Simulation summary

oxygen vacancy with 2 incorporated fluorine atoms near the interface of amorphous HfO2 on amorphous Al2O3, 0.1 Å into the amorphous Al2O3 from interface 1 by DFT-HSE06 (remark: one site in one model; includes a wider rearrangement of the stack; its depth differs with its charge; not checked against measurements) => energy required to remove 2 F as free atoms, with the charge staying at 0 13.01 eV, −ΔE for the capture of 2 free F atoms, E_F at the CBM of a-HfO2 12.32 eV
an O vacancy with added 2 F near the interface of amorphous Al2O3 on amorphous SiO2, 1.7 Å into the amorphous SiO2 from interface 1 by DFT-r2SCAN (remark: one site in one model; includes a wider rearrangement of the stack; not checked against measurements) => energy required to remove 2 F as free atoms, with the charge staying at +1 9.95 eV, energy required to remove 2 F as free atoms, with the charge staying at 0 11.33 eV, total energy gain from adding 2 free F atoms, with the Fermi level at the top of the valence band of amorphous Al2O3 7.85 eV, E_bind(2 F) referenced to free atoms, positive for binding, at E_F = midgap of a-Al2O3 11.33 eV, −ΔE for the capture of 2 free F atoms, E_F at the CBM of a-Al2O3 11.33 eV
O vacancy with added 2 F near the interface of SiO2 on Si0.75Ge0.25(001) strained to Si, 1.8 Å into the amorphous SiO2 from interface 1 by DFT-r2SCAN (remark: one site in one model; its depth differs with its charge; not checked against measurements) => energy required to remove 2 F as free atoms, with the charge staying at 0 10.83 eV, energy released on binding 2 free F atoms, E_F = E_VBM of Si0.75Ge0.25 10.83 eV, energy to remove 2 F atoms to the free-atom limit, Fermi level at the Si0.75Ge0.25 midgap 10.83 eV, binding energy relative to 2 free F atoms (positive if bound), Fermi level at the CBM of Si0.75Ge0.25 10.83 eV
O vacancy with 2 F atoms added near the interface between amorphous Al2O3 and β-Ga2O3(-201), 0.7 Å into the amorphous Al2O3 from interface 2 by DFT-HSE06 (remark: one site in one model; includes a wider rearrangement of the stack; not checked against measurements) => energy required to remove 2 F as free atoms, with the charge staying at +1 8.34 eV, energy required to remove 2 F as free atoms, with the charge staying at 0 11.05 eV, binding energy (positive if bound) relative to 2 free F atoms (Fermi level at the CBM of β-Ga2O3) 11.05 eV